DFT results

Crystal & Space group & Theory & Remark & Formation energy referenced to the Pm phases of AgIn and AuIn [meV per atom] \\
\hline
AgAu$_{4}$In$_{5}$ & Pm & PET-MAD-S 1.6 (machine-learned potential) & doubtful: the cell and its end members may not have kept one structure & -30.73 \\